First-principles data

PET-OMat-S (machine-learned potential) run on Mg3SSeTe [#156] (remark: without LO-TO splitting) finished: highest optical phonon frequency at Γ = 360 cm-1